First-principles data

Measurements on bulk In2O3 (bixbyite, Ia-3) find an optical gap of 3.71 eV. When rhombohedral In₂O₃(0001) surface (4.9 Å slab) is calculated with PBE, the calculated direct gap Eg,dir is 1.141 eV.
We ran PET-OMAD-S (machine-learned potential) on a sheet of Ga8Se7S (Cm) (1 layer) (remark: doubtful: it includes the strain energy of another functional's geometry) and found that its heat of formation is -0.6 eV per atom.
We ran PBE on the (11-20) surface of InGa2As2Bi (P3m1) (4.3 Å film) and found that its ⟨dNN⟩ is 2.547 Å, its distance between the top and bottom atomic planes of the slab is 3.424 Å and its separation of the closest pair of atoms is 2.445 Å.
In the lab, SrF2 (Fm-3m) shows an ionisation energy of 10.96 eV (printed as work function, Fermi energy plus half the gap). We ran HSE06@PBE on cubic SrF₂(110) surface (8.2 Å slab) and found that its ionization potential (IP) is 8.4 eV.
In experiments on SiO2 (amorphous), the electron affinity is 0.9 eV (300 K, approximate). We ran r²SCAN on a (001) slab of low cristobalite (SiO₂) (7.1 Å slab) and found that its electron affinity χ is 4.1 eV.
We ran PBE on PtNiGe₂(010) surface (#11) (3.6 Å slab) (remark: doubtful: it includes the strain energy of another functional's geometry) and found that its γ_surf is 0.8 J/m².
We ran PBE+D3(BJ) on a 2D slab of MoVS₃Te (#6) (1 monolayer) and found that its largest atomic spin magnetic moment is 0.000 μB.
We ran PBEsol on the neutral Liᵢ defect in ordered Hf₀.₂₅Zr₀.₇₅O₂ (#25) (24-atom cell, μi = μi(pure element)) and found that its energy of formation is 1.7 eV.